First-principles data

Task: estimate the r2SCAN result for rhombohedral HfNb2Co9 (space group R-3m).
Answer: plasma frequency ω_p 2.69 eV, v_F,rms 1.84 ×10⁵ m/s, ρλ 14.5 ×10⁻¹⁶ Ω m², ω_p,min 2.50 eV, largest principal plasma frequency 2.78 eV and resistivity–mean free path product along the best axis 13.7 ×10⁻¹⁶ Ω m²

Q: What does r2SCAN give for monoclinic Zr2TiPd4As4 (space group Pm)?
A: The plasma frequency ω_p is 0.83 eV, the v_F,rms is 2.11 ×10⁵ m/s, the ρλ is 162 ×10⁻¹⁶ Ω m², the ω_p,min is 0.60 eV, the largest principal plasma frequency is 0.96 eV and the resistivity–mean free path product along the best axis is 107 ×10⁻¹⁶ Ω m².

Q: What does r2SCAN give for hexagonal Y4Fe4Co12B3C (space group P-6m2)?
A: The plasma frequency ω_p is 2.07 eV, the v_F,rms is 1.51 ×10⁵ m/s, the ρλ is 21.4 ×10⁻¹⁶ Ω m², the ω_p,min is 2.04 eV, the largest principal plasma frequency is 2.13 eV and the resistivity–mean free path product along the best axis is 20.8 ×10⁻¹⁶ Ω m².

Q: What does r2SCAN give for V2CrCo (space group P4/mmm)?
A: The plasma frequency ω_p is 4.67 eV, the v_F,rms is 3.62 ×10⁵ m/s, the ρλ is 9.43 ×10⁻¹⁶ Ω m², the ω_p,min is 4.50 eV, the largest principal plasma frequency is 5.00 eV and the resistivity–mean free path product along the best axis is 7.78 ×10⁻¹⁶ Ω m².